Calculated properties

Crystal & Space group & Method & Remark & Result \\
\hline
CoPtGa2Te6 & P21/m & r²SCAN+rVV10 & - & ρ 7.06 g/cc; energy above the convex hull of competing phases 24 meV/atom; cohesive energy per atom 3.56 eV/atom; total DOS at the Fermi energy 0.21 per eV per atom \\
CaMnAl2O6 & R-3m & r²SCAN+U & the magnetic order is undecided & magnetic moment 0.30 μ_B/atom \\